Q: What does r²SCAN+U+rVV10 give for CsMnSeBr6 [P1]?
A: The quadrupole coupling size (Mn) is 36.3 MHz, the highest NQR line (Mn) is 9.95 MHz, the field gradient Vzz (Se) is -49.6 ×10²¹ V/m² and the field gradient's asymmetry (Se) is 0.16.

Task: estimate the DFT-r2SCAN result for Zr3Au2 [P4/mmm].
Answer: plasma frequency 4.00 eV, rms Fermi velocity 3.82 ×10⁵ m/s, resistivity times mean free path 13.3 ×10⁻¹⁶ Ω m², lowest plasma frequency 2.98 eV, highest plasma frequency 4.42 eV and resistivity times mean free path along best axis 10.7 ×10⁻¹⁶ Ω m²